First-principles data

We ran binary-encounter-Bethe (BEB) theory on G0W0 levels//ωB97X-D3(BJ) on gaseous As2H4 (name: diarsane) (remark: not checked against measurements) and found that its electron energy at the peak of the ionization cross section is 54 eV.
When gaseous AsH3 (name: arsine) is calculated with binary-encounter-Bethe (BEB) theory on G0W0 levels//ωB97X-D3(BJ) (remark: not checked against measurements), the electron energy at the peak of the ionization cross section is 57 eV.
When gaseous SiMe3(NCO) (name: (isocyanato)trimethylsilane) is calculated with binary-encounter-Bethe (BEB) theory on G0W0 levels//ωB97X-D3(BJ) (remark: not checked against measurements), the electron energy at the peak of the ionization cross section is 76 eV.
When gaseous SnMe3Et (name: ethyltrimethyltin) is calculated with binary-encounter-Bethe (BEB) theory on G0W0 levels//ωB97X-D3(BJ) (remark: not checked against measurements), the electron energy at the peak of the ionization cross section is 67 eV.
When gaseous GaMe3(NHMe2) (name: (dimethylamine)trimethylgallium) is calculated with binary-encounter-Bethe (BEB) theory on G0W0 levels//ωB97X-D3(BJ) (remark: not checked against measurements), the electron energy at the peak of the ionization cross section is 73 eV.
When gaseous B(CF3) (name: (trifluoromethyl)boron) is calculated with binary-encounter-Bethe (BEB) theory on G0W0 levels//ωB97X-D3(BJ) (remark: not checked against measurements), the electron energy at the peak of the ionization cross section is 103 eV.
When gaseous GeMe2(NH2) (name: amidodimethylgermanium) is calculated with binary-encounter-Bethe (BEB) theory on G0W0 levels//ωB97X-D3(BJ) (remark: not checked against measurements), the electron energy at the peak of the ionization cross section is 67 eV.
We ran binary-encounter-Bethe (BEB) theory on G0W0 levels//ωB97X-D3(BJ) on gaseous MgCpPh (name: (cyclopentadienyl)(phenyl)magnesium) (remark: not checked against measurements) and found that its electron energy at the peak of the ionization cross section is 68 eV.